DFT results

amorphous SiO2 with 4.1 OH per nm², reaction O-H* + RuO4 → O-RuO3(OH)* at a full inhibitor layer of trimethoxy(phenyl)silane (bound by SiPh(OMe)3 + H* → SiC8H11O2* + CH4O; 2.1 per nm²), 1.45 nm² cell, gas at 10 Pa by transition-state theory on HSE06-D3(BJ)//r2SCAN+rVV10 (remark: not checked against measurements; its electronic state is in doubt; one patch of a glass that a learned potential made; the product can fall back, so it assumes a further step that takes 1 s; the slab has a lower form; with estimated vibrations) → log₁₀ of the net reaction rate per surface site (s⁻¹) at 150 °C, side reactions ignored -23.8, log₁₀ of the net reaction rate per surface site (s⁻¹) at 250 °C, side reactions ignored -21.5, log₁₀ of the net reaction rate per surface site (s⁻¹) at 350 °C, side reactions ignored -20.0
Ru (0001), bare, reaction Ru(tmm)(CO)3 → C7H5O3Ru* + H* (by C-H scission; Ru(tmm)(CO)3 = tricarbonyl(trimethylenemethane)ruthenium) at a full inhibitor layer of CF3COOH (bound by CF3COOH → C2O2F3* + ½ H2; 6.3 per nm²), 1.57 nm² supercell, gas pressure 10 Pa by transition-state theory on rev-vdW-DF2//r2SCAN+rVV10 (remark: not checked against measurements; a surface atom is drawn up, over an unknown barrier; from a constrained structure, not a true saddle; the final products' energy is unknown; the inhibitors move aside, over an unknown barrier; with estimated vibrations) → log₁₀ of the net reaction rate per surface site (s⁻¹) at 150 °C, side reactions ignored -85.1, log₁₀ of the net reaction rate per surface site (s⁻¹) at 250 °C, side reactions ignored -69.1, log₁₀ of the net reaction rate per surface site (s⁻¹) at 350 °C, side reactions ignored -58.2
Cu (111), bare, reaction HfCpCl3 → Hf(C5H5)Cl2* + Cl* (HfCpCl3 = trichloro(cyclopentadienyl)hafnium) at a full inhibitor layer of butanethiol (bound by BuSH → C4H9S* + ½ H2; 6.1 per nm²), less one molecule per cell,, 1.48 nm² supercell, gas pressure 10 Pa by transition-state theory on rev-vdW-DF2//r2SCAN+rVV10 (remark: not checked against measurements; a product has no bond to the surface, and might desorb; the product can fall back, so it assumes a further step that takes 1 s; with estimated vibrations) → log₁₀ of the net reaction rate per surface site (s⁻¹) at 150 °C, side reactions ignored -30.2, log₁₀ of the net reaction rate per surface site (s⁻¹) at 250 °C, side reactions ignored -25.1, log₁₀ of the net reaction rate per surface site (s⁻¹) at 350 °C, side reactions ignored -23.1
amorphous Si₃N₄ with 4.3 NH₂ and 4.3 NH per 100 Å² of surface, reaction N-H* + HfCp2Cl2 → N-Hf(C5H5)2Cl* + HCl (HfCp2Cl2 = dichlorobis(cyclopentadienyl)hafnium) at a full inhibitor layer of acetic acid (bound by AcOH + NH2* → C2H3O2* + NH3; 4.3 per nm²), less one molecule per cell,, 1.16 nm² supercell, gas pressure 10 Pa by transition-state theory on HSE06-D3(BJ)//r2SCAN+rVV10 (remark: not checked against measurements; a spectator ligand has slipped on or left its metal; its edge-sharing tetrahedra may be unusually reactive; one patch of a glass that a learned potential made; the slab has a lower form; with estimated vibrations) → log₁₀ of the net reaction rate per surface site (s⁻¹) at 150 °C, side reactions ignored -27.0, log₁₀ of the net reaction rate per surface site (s⁻¹) at 250 °C, side reactions ignored -22.3, log₁₀ of the net reaction rate per surface site (s⁻¹) at 350 °C, side reactions ignored -19.1
clean TiN(100) surface, reaction WF6 → WF5* + F* at a full inhibitor layer of aniline (bound by aniline → C6H6N* + ½ H2; 4.5 per nm²), 1.78 nm² supercell, gas pressure 10 Pa by transition-state theory on rev-vdW-DF2//r2SCAN+rVV10 (remark: not checked against measurements; from a constrained structure, not a true saddle; other bonds change too; the top may be a constrained point on the way into the layer; with estimated vibrations) → log₁₀ of the net reaction rate per surface site (s⁻¹) at 250 °C, side reactions ignored -12.0, log₁₀ of the net reaction rate per surface site (s⁻¹) at 400 °C, side reactions ignored -9.2, log₁₀ of the net reaction rate per surface site (s⁻¹) at 550 °C, side reactions ignored -7.4
amorphous HfO₂ film surface with an areal OH density of 6.7/nm², reaction O-[C4H12NSi]* + HfCp(OMe)3 → O-Hf(C5H5)(OMe)2* + [C4H12NSi]OMe (HfCp(OMe)3 = (cyclopentadienyl)trimethoxohafnium) at a full inhibitor layer of bis(dimethylamino)dimethylsilane (bound by SiMe2(NMe2)2 + H* → SiC4H12N* + C2H7N; 1.7 per nm²), 1.19 nm² supercell, gas pressure 10 Pa by transition-state theory on r2SCAN+rVV10 (remark: not checked against measurements; no saddle was found; one patch of a glass that a learned potential made; the products lie above the transition state; with estimated vibrations) → log₁₀ of the net reaction rate per surface site (s⁻¹) at 150 °C, side reactions ignored -7.0, log₁₀ of the net reaction rate per surface site (s⁻¹) at 250 °C, side reactions ignored -7.1, log₁₀ of the net reaction rate per surface site (s⁻¹) at 350 °C, side reactions ignored -7.1
hydroxylated m-ZrO₂(1̄11) surface (4.5 bridging OH/nm²), reaction O-H* + Ru(EtCp)2 → O-Ru(EtCp)* + EtCpH (Ru(EtCp)2 = bis(ethylcyclopentadienyl)ruthenium) at a full inhibitor layer of aniline (bound by aniline + OH* → C6H6N* + H2O; 2.3 per nm²), less one molecule per cell,, 1.33 nm² supercell, gas pressure 10 Pa by transition-state theory on r2SCAN+rVV10 (remark: not checked against measurements; an unconfirmed saddle; the separated products may be too high; with estimated vibrations) → log₁₀ of the net reaction rate per surface site (s⁻¹) at 150 °C, side reactions ignored -16.2, log₁₀ of the net reaction rate per surface site (s⁻¹) at 250 °C, side reactions ignored -13.5, log₁₀ of the net reaction rate per surface site (s⁻¹) at 350 °C, side reactions ignored -11.6
amorphous Al2O3 with 7.2 OH per nm², reaction [C6H5N]H* + AlMe3 → [C6H5N]AlMe2* + CH4 (AlMe3 = trimethylaluminium) at a full inhibitor layer of aniline (bound by aniline + OH* → C6H6N* + H2O; 4.5 per nm²), 1.11 nm² cell, gas at 10 Pa by transition-state theory on r2SCAN+rVV10 (remark: not checked against measurements; one patch of a glass that a learned potential made; the slab has a lower form; with estimated vibrations) → log₁₀ of the net reaction rate per surface site (s⁻¹) at 150 °C, side reactions ignored -22.0, log₁₀ of the net reaction rate per surface site (s⁻¹) at 250 °C, side reactions ignored -18.5, log₁₀ of the net reaction rate per surface site (s⁻¹) at 350 °C, side reactions ignored -16.1
Cu₂O(100) with bridging OH at an areal density of 5.6/nm², standing in for copper's native oxide, reaction AlMe3 → AlMe2* + Me* (AlMe3 = trimethylaluminium), 1.43 nm² supercell, gas pressure 10 Pa by transition-state theory on rev-vdW-DF2//r2SCAN+rVV10 (remark: this method missed its lab check on sticking probabilities; the product can fall back, so it assumes a further step that takes 1 s; the saddle covers only part of the step; with estimated vibrations) → log₁₀ of the net reaction rate per surface site (s⁻¹) at 150 °C, side reactions ignored -6.4, log₁₀ of the net reaction rate per surface site (s⁻¹) at 250 °C, side reactions ignored -7.9, log₁₀ of the net reaction rate per surface site (s⁻¹) at 350 °C, side reactions ignored -8.8, log₁₀ of the net reaction rate per surface site (s⁻¹) at 450 °C, side reactions ignored -9.6
W (110), bare, reaction [C4H7O]* + Hf(MeCp)2Me(OMe) → Me* + [C4H7O]Hf(MeCp)2(OMe)* (Hf(MeCp)2Me(OMe) = methoxo(methyl)bis(methylcyclopentadienyl)hafnium) at a full inhibitor layer of butanal (bound by butanal → C4H7O* + ½ H2; 4.0 per nm²), 1.48 nm² supercell, gas pressure 10 Pa by transition-state theory on r2SCAN+rVV10 (remark: not checked against measurements; a product has no bond to the surface, and might desorb; from a constrained structure, not a true saddle; with estimated vibrations) → log₁₀ of the net reaction rate per surface site (s⁻¹) at 150 °C, side reactions ignored -24.0, log₁₀ of the net reaction rate per surface site (s⁻¹) at 250 °C, side reactions ignored -20.4, log₁₀ of the net reaction rate per surface site (s⁻¹) at 350 °C, side reactions ignored -18.0
bare Mo(110), reaction [S]* + Mo(CO)6 → [S]Mo(CO)5* + CO at a full inhibitor layer of hexanethiol (bound by HexSH → C6H13* + S* + ½ H2; 2.6 per nm²), 1.54 nm² cell, gas at 10 Pa by transition-state theory on r2SCAN+rVV10 (remark: not checked against measurements; an unconfirmed saddle; the separated products may be too high; with estimated vibrations) → log₁₀ of the net reaction rate per surface site (s⁻¹) at 150 °C, side reactions ignored -7.0, log₁₀ of the net reaction rate per surface site (s⁻¹) at 250 °C, side reactions ignored -6.1, log₁₀ of the net reaction rate per surface site (s⁻¹) at 350 °C, side reactions ignored -5.4
clean (001) surface of C54-type TiSi₂, reaction HfCl4 → HfCl4* (between the inhibitors) at a full inhibitor layer of bis(dimethylamino)dimethylsilane (bound by SiMe2(NMe2)2 → SiC4H12N* + C2H6N*; 1.3 per nm²), 1.57 nm² supercell, gas pressure 10 Pa by transition-state theory on optB88-vdW//r2SCAN+rVV10 (remark: not checked against measurements; from a constrained structure, not a true saddle; the slab has a lower form; the top may be a constrained point on the way into the layer; with estimated vibrations) → log₁₀ of the net reaction rate per surface site (s⁻¹) at 150 °C, side reactions ignored 2.1, log₁₀ of the net reaction rate per surface site (s⁻¹) at 250 °C, side reactions ignored 1.6, log₁₀ of the net reaction rate per surface site (s⁻¹) at 350 °C, side reactions ignored 1.3